First-principles data

Compound & Symmetry & System & Functional & Remark & Result \\
\hline
HgTe & P3221 & +0.75% biaxial strain in the (0001) plane & PET-MAD-S 1.6 (machine-learned potential) & - & strain-induced change in total energy 0.189 meV atom⁻¹; mean biaxial stress (tension positive) 0.119 GPa \\
tetragonal BaTiO3 & - & uniaxial [100] strain of +1% & SevenNet-l3i5 (machine-learned potential) & - & strain-induced change in total energy 0.729 meV atom⁻¹; uniaxial stress σ (positive in tension) 1.732 GPa \\
Sr2HfTiO6 & P4/mmm, tetragonal & (110) in-plane biaxial strain of +3% & PET-OMAD-S (machine-learned potential) & - & strain-induced change in total energy 24.79 meV atom⁻¹; mean biaxial stress (tension positive) 9.739 GPa \\
TiNb2N3 & P4/mmm, tetragonal & shear strain of +1.12% between the [110] and [001] directions & PET-OMAD-S (machine-learned potential) & - & strain-induced change in total energy 0.470 meV atom⁻¹; shear stress component 1.254 GPa \\
AlGa3Sb4 & P-43m, cubic & (110) in-plane biaxial strain of -3.6% & DFT-PBE & - & strain-induced change in total energy 25.48 meV atom⁻¹; mean biaxial stress (tension positive) -3.720 GPa \\
RuIrCu6Al8 & Cmmm, orthorhombic & uniaxial [100] strain of -0.5% & MACE-MPA-0 (machine-learned potential) & - & strain-induced change in total energy 0.098 meV atom⁻¹; uniaxial stress σ (positive in tension) -0.479 GPa \\
wurtzite AlN & P63mc & +2.4% shear strain between [0001] and [11-20] & MEAM (force field) & - & strain-induced change in total energy 1.290 meV atom⁻¹; shear stress component 1.644 GPa \\
TaNbP2 & Imm2, orthorhombic & ε_biax = +3% in the (100) plane, all other strains zero & DFT-PBEsol & - & strain-induced change in total energy 37.43 meV atom⁻¹; mean biaxial stress (tension positive) 12.26 GPa \\
Ge2SnSiO8 & P1, triclinic & (001) in-plane biaxial strain of -1.5% & MACE-MPA-0 (machine-learned potential) & - & strain-induced change in total energy 1.512 meV atom⁻¹; mean biaxial stress (tension positive) -0.891 GPa \\
PbHgTe2 & R3m, rhombohedral & (0001) in-plane biaxial strain of +2.4% & MACE-MPA-0+D3(BJ) (machine-learned potential) & - & strain-induced change in total energy 5.908 meV atom⁻¹; mean biaxial stress (tension positive) 1.021 GPa \\
CdF2 & P42/mnm, tetragonal & (001) in-plane biaxial strain of -2.4% & DFT-PBEsol & - & strain-induced change in total energy 5.761 meV atom⁻¹; mean biaxial stress (tension positive) -2.211 GPa \\
In3GaSe4 & P3m1, trigonal & (11-20) in-plane biaxial strain of -0.5% & MACE-MPA-0+D3(BJ) (machine-learned potential) & - & strain-induced change in total energy 0.271 meV atom⁻¹; mean biaxial stress (tension positive) -0.304 GPa \\
Ge3Si3N8 & P-6, hexagonal & uniaxially strained by +1% along [0001], zero transverse strain & PET-OMat-S (machine-learned potential) & - & strain-induced change in total energy 1.583 meV atom⁻¹; uniaxial stress σ (positive in tension) 4.336 GPa \\
Cu2O & R-3m, rhombohedral & uniaxial [1-100] strain of -1.2% & DFT-PBEsol & - & strain-induced change in total energy -0.021 meV atom⁻¹; uniaxial stress σ (positive in tension) 0.029 GPa \\
double perovskite MgLa2TiO6 & - & shear strain of +1.5% between the [010] and [100] directions & DFT (LDA) & - & strain-induced change in total energy 0.743 meV atom⁻¹; shear stress component 1.343 GPa \\
PtS2 & P-3m1, trigonal & (0001) in-plane biaxial strain of -1% & r2SCAN+rVV10 & doubtful: it relaxed to a cell whose proportions differ from the given one's by over 8% & strain-induced change in total energy 2.496 meV atom⁻¹; mean biaxial stress (tension positive) -2.160 GPa \\
WMoS2Se2 & P3m1, trigonal & (0001) in-plane biaxial strain of -1% & PBE+D3(BJ) & - & strain-induced change in total energy 3.046 meV atom⁻¹; mean biaxial stress (tension positive) -2.678 GPa \\
ScCu2InO4 & P-3m1, trigonal & (0001) in-plane biaxial strain of -3% & MACE-MPA-0 (machine-learned potential) & - & strain-induced change in total energy 16.84 meV atom⁻¹; mean biaxial stress (tension positive) -6.849 GPa \\
SbGaSe2Te & - & two-dimensional crystal, under an in-plane biaxial strain of +0.5% & DFT-PBEsol & - & strain-induced change in total energy 0.251 meV atom⁻¹; avg. in-plane σ2D (tension > 0) 0.470 N/m \\
Mo2C & Pbcn & +2% biaxial strain in the (001) plane & MACE-MPA-0 (machine-learned potential) & - & strain-induced change in total energy 13.98 meV atom⁻¹; mean biaxial stress (tension positive) 8.816 GPa \\
CoNi3Si8 & C2/m, monoclinic & ε_biax = +2% in the (100) plane, all other strains zero & CHGNet 0.3.0 (machine-learned potential) & - & strain-induced change in total energy 8.528 meV atom⁻¹; mean biaxial stress (tension positive) 5.018 GPa \\
HfZrWC & P-6m2, hexagonal & uniaxial [0001] strain of -2% & PET-OMat-S (machine-learned potential) & - & strain-induced change in total energy 4.860 meV atom⁻¹; uniaxial stress σ (positive in tension) -4.744 GPa \\
zincite (ZnO) & - & uniaxial [0001] strain of +1% & Tersoff (force field) & - & strain-induced change in total energy 0.546 meV atom⁻¹; uniaxial stress σ (positive in tension) 1.502 GPa \\
WS2 & - & sheet, +2% biaxial strain in its plane & GFN1-xTB (tight binding) & - & strain-induced change in total energy 9.974 meV atom⁻¹; avg. in-plane σ2D (tension > 0) 2.586 N/m \\